Computed values

[N12] MgZnGe4O10 (C2, monoclinic): mixing enthalpy with respect to C2/c MgGe2O5 and C2/c ZnGe2O5 = 0.112 meV per atom